{"formula": "(211)-oriented Cr6Co3NiSi2C2 surface", "sg": "Ima2", "xc": "r2SCAN", "γ_surf [J/m^2]": 2.76}
{"formula": "MnO2", "sg": "P-31m", "xc": "r2SCAN", "ρ_calc [g/cm³]": 5.38, "formation energy with respect to competing phases [meV/atom]": 65, "atomization energy per atom [eV per atom]": 4.91, "experiment": "MnO2 (phase not stated): cohesive energy = 1299.1 kJ/mol, or 4.4881 eV per atom (enthalpy of atomisation at 298 K); MnO2 (polianite, P42/mnm): density = 5.04 g/cm³"}
{"formula": "CoSnSi2", "sg": "P-3", "xc": "r2SCAN", "formation energy from the elements [eV per atom]": -0.22}
{"formula": "MoMnSb2", "sg": "P21/m", "xc": "r2SCAN", "largest atom-resolved magnetic moment [μB]": 3.91, "magnetization [T]": 0.00, "magnitude of the spin polarization at the Fermi level [%]": 0.00, "ferromagnetic stabilization energy relative to the lowest competing magnetic order [meV per magnetic atom]": -74}
{"formula": "(201)-oriented Ti3V2N5 surface", "sg": "P2/c", "xc": "r2SCAN", "work function φ [eV]": 3.57}
{"formula": "Mg3B2I12", "sg": "P-3", "case": "(01-13) surface", "xc": "r2SCAN", "γ_surf [J/m^2]": 0.08}
{"formula": "W3Re5C8", "sg": "P-6m2", "xc": "r2SCAN", "formation energy from the elements [eV per atom]": 0.04}
{"formula": "Cs7LiSi8", "sg": "Pa-3", "xc": "r2SCAN", "ρ_calc [g/cm³]": 3.19, "formation energy with respect to competing phases [meV/atom]": -10, "atomization energy per atom [eV per atom]": 2.92}
{"formula": "La2SiO4", "sg": "P-1", "xc": "r2SCAN", "average volume per atom [Å3/atom]": 16.3}
{"formula": "Y2Ge", "sg": "Pnnm", "xc": "r2SCAN", "remark": "the magnetic order is undecided", "magnetic moment [μB per atom]": 0.38}
{"formula": "Pt2ScInTe5", "sg": "C2/m", "xc": "r2SCAN+rVV10", "ρ_calc [g/cm³]": 8.39, "formation energy with respect to competing phases [meV/atom]": 20, "atomization energy per atom [eV per atom]": 4.23, "density of states at the Fermi level [per eV per atom]": 0.19}
{"formula": "Ba3SrCa4Re8O24", "sg": "Pmm2", "xc": "HSE06", "magnetic moment [μB per atom]": 0.00}
{"formula": "Fe21Ga7O40", "sg": "C2", "xc": "r2SCAN+U", "ρ_calc [g/cm³]": 5.20, "formation energy with respect to competing phases [meV/atom]": 32}
{"formula": "Ba2Si(BF4)2F6", "sg": "C2/m", "xc": "r2SCAN", "average volume per atom [Å3/atom]": 12.8}
{"formula": "Ni2C", "sg": "Cmmm", "xc": "r2SCAN", "calculated VBM–CBM gap [eV]": 0.00}
{"formula": "MnCo2Ir", "sg": "Pmmm", "xc": "r2SCAN", "average volume per atom [Å3/atom]": 12.3}